AlHfNbO8Zr in I-4 by r2SCAN (remark: doubtful: the cell and its end members may not have kept one structure) -> ΔH_mix relative to AlZr2NbO8 (I-4) and AlHf2NbO8 (I-4) 0.888 meV per atom